LAK on r²SCAN geometries gives an O atom (bonded to 1 In, 1 Ga and 2 Zn at 1.86 to 2.19 Å) in InGaZnO4 in the amorphous phase (defect-free, quenched sample 2) (remark: such values missed their lab check; a learned potential made the glass) a ¹⁷O quadrupole coupling constant (C_Q) of 4.56 MHz. HSE06-D3(BJ)//r²SCAN+rVV10 predicts that the etch step (*O)2SiCl2 + HCl(g) + H2O(g) → (*O)SiCl3 + *OH + H2O(g) (HCl breaking the Si-O back bond, with H2O as the proton's relay; once the site has reacted with 1 HCl) on amorphous SiO2 with a surface OH density of 4.1 nm⁻² (at the Si that starts bonded to O at 1.60, O at 1.61, Cl at 2.02 and Cl at 2.04 Å, whose 1.61 Å bond breaks, 1.45 nm² cell) (remark: r2SCAN+rVV10 missed its lab check on barriers; one patch of a glass that a learned potential made; one site of one small amorphous model; the surface is metastable, as it has a lower form) has a reaction barrier measured from the adsorbed initial state of 1.02 eV, a transition-state energy minus the sum of the isolated reactant energies of -0.19 eV, a ΔE‡_rev (adsorbed products → TS) of 0.47 eV and an overall reaction barrier, taken as the greatest climb from any state to a later one on the energy profile including desorption of 1.07 eV. r²SCAN+rVV10 predicts that tricarbonyl(2,3-dimethylbutadiene)ruthenium adsorbed on a full inhibitor layer of butanethiol (bound by BuSH → C4H9S* + ½ H2; 5.7 per nm²) on pristine Ru(0001) (1.57 nm² cell) (remark: not checked against measurements) has a molecular adsorption energy, E(surface + molecule) − E(surface) − E(molecule) of -0.50 eV.